formula & space group & system & functional & distance from H to its nearest atom (in the bulk, charge +1) [Å] & Löwdin charge of H (in the bulk, charge +1) [e] \\
\hline
GaAs & F-43m & interstitial H at the As core of the Frank partial of vacancy type, Burgers vector 1/3⟨111⟩, line along ⟨110⟩, fault plane (111), lowest core structure found, one defect per 16.0 Å of line & r2SCAN & 1.54 & -0.03 \\